Computed values

1. rhombohedral bismuth telluride, at 1.5 GPa: r2SCAN+D3(BJ) change in volume -4.307 %
2. tetragonal Al₂Pd₅La [I4/mmm]: DFT (LDA) (remark: doubtful: it includes the strain energy of another functional's geometry) energy of formation -0.88 eV per atom
3. Mg2Y6Ga3Si [I4mm]: DFT (PBEsol) energy of formation -0.45 eV per atom
4. cubic ZnPtV₆ [Pm-3]: MACE-MPA-0 (machine-learned potential) lowest optical phonon at the zone centre (negative if imaginary) 78.40 cm⁻¹
5. YAlCO [P63mc]: DFT (PBEsol) elastic constant C13 105.5 GPa, elastic constant C33 272.0 GPa, elastic constant C44 107.8 GPa, Poisson's ratio (Hill average) 0.237, longitudinal speed of sound in a polycrystal 8.134 km/s, transverse speed of sound in a polycrystal 4.776 km/s
6. orthorhombic Pb₂HfGeO₈ [Cmm2], constrained to the HfSn₂GeO₈ lattice: DFT (r2SCAN) computed band gap 1.50 eV
7. tetragonal Ga₂AgAsTe₂ [I-4m2]: DFT (PBEsol) (remark: without LO-TO splitting) top optical phonon 243 cm⁻¹
8. rhombohedral MoV₆ [R-3], (0001)-plane biaxial strain: -1.5%: DFT (r2SCAN) lowest optical phonon at the zone centre (negative if imaginary) 149.3 cm⁻¹
9. tetragonal GaZn₂Zr [I4/mmm]: PET-OMAD-S (machine-learned potential) elastic constant C44 15.98 GPa, Poisson's ratio (Hill average) 0.373, longitudinal speed of sound in a polycrystal 4.172 km/s, transverse speed of sound in a polycrystal 1.877 km/s, elastic Debye temperature 247.5 K
10. Nb2WSi6 [C222], on the lattice of V2WSi6: DFT (PBEsol) resistivity at 300 K 30.2 μΩ cm
11. Y2NiCu [Amm2], on the lattice of La2NiCu: DFT (PBEsol) mean distance to the nearest neighbour 2.737 Å, mean distance from the Y site to its 7 nearest neighbours 3.013 Å
12. MoCu3 [Pmm2]: DFT (r2SCAN) energy of formation 0.28 eV per atom
13. trigonal Ga₃Cu₂ [P-3m1], ε = +2.25% along [0001], all other strain components zero: hybrid DFT (HSE06) density of states within about 0.2 eV of the Fermi level 0.327 states/eV per atom, energy relative to the unstrained cell 3.652 meV/atom, uniaxial stress, positive in tension 3.365 GPa
14. hexagonal ordered Ba₀.₅Sr₀.₅Au₂ [P6/mmm]: hybrid DFT (HSE06) computed band gap 0.00 eV
15. D019 Ti3Sn [P63/mmc]: hybrid DFT (HSE06) computed band gap 0.00 eV
16. orthorhombic MgBa₂As₂ [Cmc2₁]: PET-MAD-S 1.6 (machine-learned potential) volume 32.7 Å³ per atom
17. CoNi3Fe2 [P2/m]: HISS (remark: doubtful: it relaxed to a cell whose proportions differ from the given one's by over 8%) volume 11.9 Å³ per atom
18. hexagonal Al₃Pd₂Sc [P6/mmm]: DFT (PBEsol) energy of formation -0.78 eV per atom
19. triclinic AuPdPt₂Sr₈ [P-1]: MACE-MPA-0 (machine-learned potential) shear modulus (Hill average) 7.69 GPa, Young's modulus (Hill average) 19.81 GPa, highest zone-centre vibration of the computed cell 121.2 cm⁻¹, energy of mixing from Sr4PtPd and Sr4PtAu in the C2/m structure 0.190 meV/atom, Poisson's ratio (Hill average) 0.289, longitudinal speed of sound in a polycrystal 2.340 km/s
20. pyrite-type SiN₂: DFT (r2SCAN) shear modulus (Hill average) 369.4 GPa, Young's modulus (Hill average) 820.4 GPa, elastic constant C11 774.1 GPa, elastic constant C12 139.7 GPa, elastic constant C44 408.9 GPa
21. rhombohedral InGaZnO₄ (IGZO) [R3m], at 10 GPa: DFT (PBEsol) lowest optical phonon at the zone centre (negative if imaginary) 83.61 cm⁻¹, mean lattice thermal conductivity at 300 K 24.14 W/(m K), lattice thermal conductivity across the c axis at 300 K 28.25 W/(m K), lattice thermal conductivity along the c axis at 300 K 15.90 W/(m K), mean lattice thermal conductivity at 300 K with a single isotope of each element 24.79 W/(m K)
22. tetragonal IrSr₂H₅ [I4mm], [001] axis strained uniaxially by +3.6%: DFT (r2SCAN) volume 14.2 Å³ per atom
23. tetragonal AlZn₂AgO₄ [I-42m]: DFT (r2SCAN) energy of formation -1.85 eV per atom
24. orthorhombic Ru₃W [Pmmn]: r2SCAN+SOC density of states within about 0.2 eV of the Fermi level 0.963 states/eV per atom, energy relative to the P63/mmc structure 15.79 meV/atom
25. hexagonal PtZrGe [P6₃mc]: LDA+SOC density of states within about 0.2 eV of the Fermi level 0.259 states/eV per atom
26. rhombohedral AlAuS₂ [R-3m]: DFT (PBEsol) energy of formation -0.74 eV per atom
27. tetragonal Al₄AuPt [P4/mmm]: DFT (LDA) volume 17.3 Å³ per atom
28. Ti4ZrN4 [I4/m], -3% biaxial strain in the (001) plane: DFT (PBEsol) energy relative to the unstrained cell 34.50 meV/atom, mean in-plane stress, positive in tension -17.48 GPa
29. hexagonal CSi₃ [P-6m2], (0001)-plane biaxial strain: +0.75%: DFT (PBEsol) volume 14.6 Å³ per atom
30. Co3PdMn4 [Im-3m], on the lattice of Co3NiMn4: hybrid DFT (HSE06) net moment 2.56 μB per atom
31. hexagonal VS₂ (vanadium disulfide) [P6₃mc]: r2SCAN+D3(BJ)-ATM (remark: not the ground state; doubtful) density of states within about 0.2 eV of the Fermi level 0.735 states/eV per atom
32. monoclinic CSi₅ [P2/m]: PET-OMAD-S (machine-learned potential) shear modulus (Hill average) 62.02 GPa, Young's modulus (Hill average) 155.6 GPa, Poisson's ratio (Hill average) 0.255, Vickers hardness (empirical estimate) 9.365 GPa, longitudinal speed of sound in a polycrystal 8.538 km/s, transverse speed of sound in a polycrystal 4.899 km/s